- HfTiNbPd (space group P4mm): r²SCAN width of hyperbolic range 0.00 eV, mean interband ε2 from 800 to 2500 nm 48
- FeGeF4 (space group C2/c): r2SCAN+U+rVV10 largest spin moment within a sphere 3.38 μB
- rhombohedral SnNi8La3 (space group R3m): r²SCAN shear modulus 29.4 GPa, Young's modulus 81.1 GPa, Poisson ratio 0.38, density 8.84 g/cm³, hydrostatic bulk modulus 114 GPa, universal anisotropy index 0.28
- Rb2CaCuF6 (space group P4/mmm): r²SCAN nearest neighbours (Cu–F) 1.95 Å, nearest neighbours (Ca–F) 2.22 Å, nearest neighbours (Rb–F) 2.95 Å